DFT results

- Ta (Im-3m), He migration by the interstitial mechanism: r2SCAN (remark: not checked against measurements) migration barrier for diffusion in three dimensions (without zero-point energy) 0.10 eV, migration barrier for diffusion in three dimensions (with zero-point energy) 0.09 eV
- Ti2AlN (P63/mmc, #194), B hopping between interstitial positions: r2SCAN (remark: not checked against measurements) migration barrier for diffusion in three dimensions (without zero-point energy) 5.04 eV, migration barrier for diffusion in three dimensions (with zero-point energy) 5.08 eV
- hafnium nitride (HfN) (Fm-3m, #225), Ar hopping between interstitial positions, stable configuration: substitutional Ar on the N sublattice plus the ejected N atom: r2SCAN (remark: not checked against measurements; the small cell strains the interstitial, raising its energy; the small cell strains the saddle, raising its energy) migration barrier for diffusion in three dimensions (without zero-point energy) 2.18 eV, migration barrier for diffusion in three dimensions (with zero-point energy) 2.16 eV
- ditantalum nitride (Ta2N) (P-31m, #162), Br hopping between interstitial positions: r²SCAN+rVV10 on rescaled r²SCAN geometries (remark: not checked against measurements; the lowest interstitial has a host atom off its site, which may take a high barrier to reach; in the undisturbed crystal it would dissolve less, bind to vacancies more strongly and perhaps move faster; the small cell strains the interstitial, raising its energy; the small cell strains the saddle, raising its energy; reaching this path from the most stable site may cost more) migration barrier for diffusion in three dimensions (without zero-point energy) 2.34 eV, migration barrier for diffusion in three dimensions (with zero-point energy from r2SCAN) 2.33 eV
- IrAl (Pm-3m, #221), He hopping between interstitial positions: r²SCAN+rVV10 on rescaled r²SCAN geometries (remark: not checked against measurements; the real crystal is probably full of vacancies, unlike this ideal one) migration barrier for diffusion in three dimensions (without zero-point energy) 0.94 eV, migration barrier for diffusion in three dimensions (with zero-point energy from r2SCAN) 0.88 eV
- ditungsten carbide (W2C) (P-31m, #162), N hopping between interstitial positions, stable configuration: substitutional N on the C sublattice plus the ejected C atom: PBEsol on rescaled r²SCAN geometries (remark: not checked against measurements; the lowest interstitial has a host atom off its site, which may take a high barrier to reach; in the undisturbed crystal it would dissolve less, bind to vacancies more strongly and perhaps move faster; reaching this path from the most stable site may cost more) migration barrier for diffusion in three dimensions (without zero-point energy) 2.20 eV, migration barrier for diffusion in three dimensions (with zero-point energy from r2SCAN) 2.18 eV
- ruthenium(IV) oxide (RuO2) (P42/mnm, #136), S hopping between interstitial positions: r²SCAN+rVV10 on rescaled r²SCAN geometries (remark: not checked against measurements; run without spin, though r2SCAN would give the crystal moments; a lower path may have been missed) migration barrier for diffusion in three dimensions (without zero-point energy) 1.68 eV, migration barrier for diffusion in three dimensions (with zero-point energy from r2SCAN) 1.61 eV
- Zr (P63/mmc), B migration by the interstitial mechanism: RPBE on rescaled r²SCAN geometries (remark: the same calculation in r2SCAN missed its lab check on diffusivities) migration barrier for diffusion in three dimensions (without zero-point energy) 1.59 eV, migration barrier for diffusion in three dimensions (with zero-point energy from r2SCAN) 1.55 eV
- niobium trialuminide (NbAl3) (I4/mmm, #139), Cl hopping between interstitial positions: r2SCAN (remark: not checked against measurements) migration barrier for diffusion in three dimensions (without zero-point energy) 1.12 eV, migration barrier for diffusion in three dimensions (with zero-point energy) 1.11 eV
- platinum (Pt) (Fm-3m, #225), S hopping between interstitial positions: r2SCAN (remark: not checked against measurements; run without spin, though r2SCAN would give the crystal moments; the small cell strains the interstitial, raising its energy; the small cell strains the saddle, raising its energy) migration barrier for diffusion in three dimensions (without zero-point energy) 0.96 eV, migration barrier for diffusion in three dimensions (with zero-point energy) 0.93 eV
- ZrSi2 (Cmcm), Ar migration by the interstitial mechanism, at rest Ar takes a site of Si and pushes that atom out: r²SCAN+rVV10 on rescaled r²SCAN geometries (remark: not checked against measurements; the small cell strains the saddle, raising its energy; reaching this path from the most stable site may cost more) migration barrier for diffusion in three dimensions (without zero-point energy) 3.78 eV, migration barrier for diffusion in three dimensions (with zero-point energy from r2SCAN) 3.78 eV